Computed values

| Crystal | Symmetry | Case | Functional | Magnetic moment [μB per atom] |
|---|---|---|---|---|
| TiNiIrSn intermetallic | I-4m2 | - | LDA+SOC | 0.19 |
| CaMnCr4Se8 | F-43m | +1% uniaxial strain along [111], other dimensions held | r2SCAN+rVV10 | 1.21 |